r2SCAN+rVV10 run on CuGeNO(100) surface (Pmc21, No. 26) finished: surface formation energy = 1.75 J/m²
r2SCAN+rVV10 run on CuIrY(001) surface (Pnma, No. 62) finished: surface formation energy = 1.86 J/m²
r2SCAN run on AcAu4Zn6(11-22) surface (P-6m2, No. 187) finished: surface formation energy = 1.05 J/m²
r2SCAN+rVV10 run on N2Ti5(510) surface (C2/c, No. 15) finished: surface formation energy = 2.53 J/m²
r2SCAN+rVV10 run on Al3NiZr2(11-23) surface (R-3m, No. 166) finished: surface formation energy = 2.12 J/m²
r2SCAN+rVV10 run on Bi4NaTl(010) surface (Cmcm, No. 63) (remark: perhaps lowered by a distortion) finished: surface formation energy = 0.39 J/m²
r2SCAN run on Cu15Te8(0001) surface (P3m1, No. 156) finished: surface formation energy = 0.08 J/m²
r2SCAN+rVV10 run on MgO5Zn4(10-10) surface (P3m1, No. 156) finished: surface formation energy = 1.37 J/m²
r2SCAN run on Cu3Si2Sr(101) surface (C2/m, No. 12) finished: surface formation energy = 1.03 J/m²
r2SCAN run on ZrFeSi (Pnma), (100) surface finished: surface formation energy = 2.60 J/m²
r2SCAN run on HfRh2Sc(211) surface (Fm-3m, No. 225) finished: surface formation energy = 1.79 J/m²
r2SCAN+rVV10 run on B2C4Ca(100) surface (Amm2, No. 38) (remark: may be polar) finished: surface formation energy = 1.54 J/m²
r2SCAN+rVV10 run on AlGaSrTe4(110) surface (P4/nbm, No. 125) finished: surface formation energy = 0.45 J/m²
r2SCAN run on Ag3Ti(121) surface (Pmmn, No. 59) finished: surface formation energy = 1.25 J/m²
r2SCAN run on LaNiSi2 (Cmcm), (001) surface, no spin finished: surface formation energy = 1.35 J/m²
r2SCAN run on B2 CoHf(110) surface (Pm-3m, No. 221) finished: surface formation energy = 2.24 J/m²